- SiO$_2$ on (001) silicon (model 2), O atom (bonded to 2 Si at 1.65 to 1.75 Å with an angle of 142°; 2.5 Å from the defect's centre; 2.1 Å into the Si from the interface) at a regular Si-Si bond with added H (charge -1; 1.6 Å into the Si from the interface) in a stack: HSE06 (remark: one small model of the interface) intrinsic-atomic-orbital (IAO) charge of O (ground state) -0.91 e